DFT-r2SCAN gives Al1 Pd1 Yb1 [Pnma, #62] a mean Bader basin volume (Yb) of 16.4 Å³, a mean Bader basin volume (Pd) of 29.6 Å³ and a mean Bader basin volume (Al) of 12.8 Å³.

r2SCAN+rVV10 predicts that C16H15CdClN2O2S [P-1] has a mean Bader basin volume (N) of 16.9 Å³, a mean Bader basin volume (H) of 6.3 Å³, a mean Bader basin volume (Cd) of 15.9 Å³, a mean Bader basin volume (C) of 10.1 Å³, a mean Bader basin volume (O) of 14.2 Å³ and a mean Bader basin volume (S) of 32.0 Å³.

DFT-r2SCAN predicts that Mg3Ag3In2 [Pmmn] has a mean Bader basin volume (Mg) of 7.0 Å³, a mean Bader basin volume (Ag) of 26.7 Å³ and a mean Bader basin volume (In) of 27.2 Å³.

DFT-r2SCAN predicts that Mn1 Pd3 V1 [C2/c, #15] has a mean Bader basin volume (V) of 10.8 Å³, a mean Bader basin volume (Mn) of 11.4 Å³ and a mean Bader basin volume (Pd) of 17.0 Å³.

DFT-r2SCAN gives Ni4 Ta3 [I4/mmm, #139] a mean Bader basin volume (Ta) of 14.5 Å³ and a mean Bader basin volume (Ni) of 13.0 Å³.

DFT-r2SCAN gives As4 Co3 La2 Ni1 [P-4m2, #115] a mean Bader basin volume (La) of 20.0 Å³, a mean Bader basin volume (Co) of 12.9 Å³, a mean Bader basin volume (Ni) of 13.6 Å³ and a mean Bader basin volume (As) of 18.9 Å³.

DFT-r2SCAN predicts that B2 Co4 Ta1 [Cmmm, #65] has a mean Bader basin volume (Ta) of 12.0 Å³, a mean Bader basin volume (Co) of 9.9 Å³ and a mean Bader basin volume (B) of 8.7 Å³.

r2SCAN+U gives AcCuIrO5 [P-1] a mean Bader basin volume (Cu) of 10.0 Å³, a mean Bader basin volume (Ac) of 20.7 Å³, a mean Bader basin volume (Ir) of 11.3 Å³ and a mean Bader basin volume (O) of 11.8 Å³.

DFT-r2SCAN predicts that TiAg2 [P6/mmm] has a mean Bader basin volume (Ti) of 12.6 Å³ and a mean Bader basin volume (Ag) of 19.1 Å³.

DFT-r2SCAN predicts that Au1 Pd4 Rh1 [C2/m, #12] has a mean Bader basin volume (Rh) of 14.9 Å³, a mean Bader basin volume (Pd) of 14.9 Å³ and a mean Bader basin volume (Au) of 16.8 Å³.

DFT-r2SCAN predicts that Cu15 La2 Zn2 [R-3m, #166] has a mean Bader basin volume (La) of 20.5 Å³, a mean Bader basin volume (Cu) of 13.5 Å³ and a mean Bader basin volume (Zn) of 13.3 Å³.

DFT-r2SCAN predicts that Ag1 Ge2 Hg1 O6 [C2/c, #15] has a mean Bader basin volume (Ag) of 15.3 Å³, a mean Bader basin volume (Hg) of 19.9 Å³, a mean Bader basin volume (Ge) of 8.1 Å³ and a mean Bader basin volume (O) of 14.6 Å³.

DFT-r2SCAN gives Ca1 O8 Sr1 U2 [R-3m, #166] a mean Bader basin volume (Sr) of 15.7 Å³, a mean Bader basin volume (Ca) of 11.4 Å³, a mean Bader basin volume (U) of 13.7 Å³ and a mean Bader basin volume (O) of 13.0 Å³.

DFT-r2SCAN predicts that PdPt6B3 [P1] has a mean Bader basin volume (Pd) of 15.6 Å³, a mean Bader basin volume (Pt) of 17.2 Å³ and a mean Bader basin volume (B) of 5.8 Å³.

DFT-r2SCAN gives Ba1 F6 Rb1 Zn1 [Imma, #74] a mean Bader basin volume (Rb) of 28.0 Å³, a mean Bader basin volume (Ba) of 24.5 Å³, a mean Bader basin volume (Zn) of 7.4 Å³ and a mean Bader basin volume (F) of 16.5 Å³.

DFT-r2SCAN gives La2 S6 Sc1 V1 [P2_1/c, #14] a mean Bader basin volume (La) of 20.6 Å³, a mean Bader basin volume (Sc) of 9.9 Å³, a mean Bader basin volume (V) of 9.8 Å³ and a mean Bader basin volume (S) of 26.3 Å³.

DFT-r2SCAN gives Ni1 Sn6 Sr2 [P-3m1, #164] a mean Bader basin volume (Sr) of 20.1 Å³, a mean Bader basin volume (Ni) of 16.2 Å³ and a mean Bader basin volume (Sn) of 30.3 Å³.

DFT-r2SCAN predicts that Co1 La5 [C2/m, #12] has a mean Bader basin volume (La) of 33.9 Å³ and a mean Bader basin volume (Co) of 26.8 Å³.

DFT-r2SCAN predicts that MgHf3Co8 [P3m1] has a mean Bader basin volume (Mg) of 5.3 Å³, a mean Bader basin volume (Hf) of 13.9 Å³ and a mean Bader basin volume (Co) of 14.4 Å³.

DFT-r2SCAN predicts that Al1 Gd1 [Cmcm, #63] has a mean Bader basin volume (Gd) of 21.5 Å³ and a mean Bader basin volume (Al) of 26.3 Å³.

r2SCAN+rVV10 gives MgHgSe2 [R3m] a mean Bader basin volume (Mg) of 6.9 Å³, a mean Bader basin volume (Hg) of 26.8 Å³ and a mean Bader basin volume (Se) of 38.1 Å³.

DFT-r2SCAN gives Ni4 P2 V1 [P4_2/mnm, #136] a mean Bader basin volume (V) of 10.6 Å³, a mean Bader basin volume (Ni) of 10.5 Å³ and a mean Bader basin volume (P) of 13.9 Å³.

r2SCAN+rVV10 predicts that Cs2 Mg1 Se8 Sn3 [P2_12_12_1, #19] has a mean Bader basin volume (Cs) of 40.8 Å³, a mean Bader basin volume (Mg) of 6.8 Å³, a mean Bader basin volume (Sn) of 20.6 Å³ and a mean Bader basin volume (Se) of 39.3 Å³.

DFT-r2SCAN predicts that Ce1 Na4 Np3 S8 [R-3m, #166] has a mean Bader basin volume (Na) of 9.6 Å³, a mean Bader basin volume (Ce) of 20.2 Å³, a mean Bader basin volume (Np) of 21.1 Å³ and a mean Bader basin volume (S) of 33.3 Å³.